ZrC [Fm-3m], Cd migration by the vacancy mechanism, on C's site, paired with a vacancy of C; optB86b-vdW on r2SCAN geometries (remark: the same calculation in r2SCAN missed its lab check); extrinsic diffusion activation energy (fixed vacancy concentration) 3.24 eV
Ta2C (ditantalum carbide) [P-3m1], vacancy-assisted K migration, on Ta's site, paired with a vacancy of Ta; optB86b-vdW on r2SCAN geometries (remark: the same calculation in r2SCAN missed its lab check); extrinsic diffusion activation energy (fixed vacancy concentration) 1.95 eV
NbSi2 [P6222], Au migration by the vacancy mechanism, on Nb's site, paired with a vacancy of Nb; optB86b-vdW on r2SCAN geometries (remark: the same calculation in r2SCAN missed its lab check; an upper bound); extrinsic diffusion activation energy (fixed vacancy concentration) 4.61 eV
Ti2CN [I41/amd], Be–vacancy pair moving on the Ti sublattice, an ordered alloy; PBEsol on r2SCAN geometries (remark: the same calculation in r2SCAN missed its lab check); extrinsic diffusion activation energy (fixed vacancy concentration) 3.58 eV